- orthorhombic ordered Ge0.5Si0.5O2 (No. 65), +2% uniaxial strain along [100], other dimensions held: rigid-ion Morse (force field) energy relative to the unstrained cell 4.794 meV/atom, uniaxial stress, positive in tension 8.363 GPa
- rhombohedral ordered Sn0.2Si0.8C (No. 160), +1.5% biaxial strain in the (0001) plane: PBE energy relative to the unstrained cell 7.496 meV/atom, mean in-plane stress, positive in tension 6.806 GPa
- InGaPAs (R3m), -1% biaxial strain in the (0001) plane: PBEsol energy relative to the unstrained cell 2.161 meV/atom, mean in-plane stress, positive in tension -1.403 GPa
- tetragonal CuLaOSe (No. 129), -1% biaxial strain in the (110) plane: MACE-MPA-0 (machine-learned potential) energy relative to the unstrained cell 1.396 meV/atom, mean in-plane stress, positive in tension -1.218 GPa
- LaBr2, 2D sheet, +1% biaxial strain in its plane: MACE-MPA-0 (machine-learned potential) energy relative to the unstrained cell 1.014 meV/atom, mean in-plane stress, positive in tension 0.330 N/m
- zinc-blende CdSe (F-43m), +1.5% biaxial strain in the (111) plane: r²SCAN energy relative to the unstrained cell 3.428 meV/atom, mean in-plane stress, positive in tension 1.266 GPa
- Heusler Co2MnGa (Fm-3m), +3% uniaxial strain along [110]: SevenNet-l3i5 (machine-learned potential) energy relative to the unstrained cell 4.615 meV/atom, uniaxial stress, positive in tension 4.640 GPa
- Ti4NiCu3Al4 (Pm), +0.75% biaxial strain in the (001) plane: PET-OMat-S (machine-learned potential) energy relative to the unstrained cell 1.252 meV/atom, mean in-plane stress, positive in tension 1.793 GPa
- wurtzite InN, +2.4% uniaxial strain along [0001]: SevenNet-0 (machine-learned potential) energy relative to the unstrained cell 4.455 meV/atom, uniaxial stress, positive in tension 3.784 GPa
- rock-salt RbF (No. 225), -3% biaxial strain in the (110) plane: PBE+D4 energy relative to the unstrained cell 6.745 meV/atom, mean in-plane stress, positive in tension -1.607 GPa
- trigonal Bi4SnTe7 (No. 164), +1.5% biaxial strain in the (0001) plane: rev-vdW-DF2 energy relative to the unstrained cell 2.850 meV/atom, mean in-plane stress, positive in tension 0.878 GPa
- MgSnO2, 2D sheet, +3% uniaxial strain along a shortest lattice vector, other dimensions held: PET-OMat-S+D3(BJ) (machine-learned potential) energy relative to the unstrained cell 6.519 meV/atom, uniaxial stress, positive in tension 1.756 N/m
- MoAg6 (Fm-3m), -1.5% uniaxial strain along [111]: EAM (force field) energy relative to the unstrained cell 1.702 meV/atom, uniaxial stress, positive in tension -1.924 GPa
- tetragonal Ga2AsBi (No. 115), -0.75% biaxial strain in the (110) plane: AM05 energy relative to the unstrained cell 0.676 meV/atom, mean in-plane stress, positive in tension -0.591 GPa
- B1 CaS, -1% uniaxial strain along [001]: WC (remark: doubtful: it includes the strain energy of another functional's geometry) energy relative to the unstrained cell -0.576 meV/atom
- tetragonal Pt2Co3Fe5 (No. 123), -3% biaxial strain in the (001) plane, other dimensions held: MACE-MPA-0 (machine-learned potential) energy relative to the unstrained cell 31.01 meV/atom, mean in-plane stress, positive in tension -13.83 GPa
- tetragonal ordered Sn0.2Si0.3Ge0.5 (No. 119), +3% biaxial strain in the (100) plane: GFN1-xTB (tight binding) energy relative to the unstrained cell 17.02 meV/atom, mean in-plane stress, positive in tension 3.429 GPa
- monoclinic Al2Ga2SbAs3 (No. 8), +2.25% biaxial strain in the (010) plane: GFN1-xTB (tight binding) energy relative to the unstrained cell 8.408 meV/atom, mean in-plane stress, positive in tension 2.473 GPa
- orthorhombic ordered PtGe0.25Si0.75 (No. 26), +2% uniaxial strain along [010], other dimensions held: PBE energy relative to the unstrained cell 4.523 meV/atom, uniaxial stress, positive in tension 4.628 GPa
- ZrTi3O8 (P2/m), -3% biaxial strain in the (010) plane, other dimensions held: SevenNet-l3i5+D3(BJ) (machine-learned potential) energy relative to the unstrained cell 30.05 meV/atom, mean in-plane stress, positive in tension -14.18 GPa
- shandite Pb2Ni3S2, -1.5% biaxial strain in the (0001) plane: LDA energy relative to the unstrained cell 3.427 meV/atom, mean in-plane stress, positive in tension -2.391 GPa
- CuInSe2 (R3m), +2% uniaxial strain along [11-20], other dimensions held: PET-OMat-S (machine-learned potential) energy relative to the unstrained cell 2.656 meV/atom, uniaxial stress, positive in tension 1.658 GPa
- ceria (CeO2) (Fm-3m), +2% uniaxial strain along [110]: PET-OMat-S (machine-learned potential) energy relative to the unstrained cell 2.472 meV/atom, uniaxial stress, positive in tension 2.849 GPa
- monoclinic ordered MgSe0.25Te0.75 (No. 8), +3% biaxial strain in the (001) plane: PBE energy relative to the unstrained cell 8.172 meV/atom, mean in-plane stress, positive in tension 1.374 GPa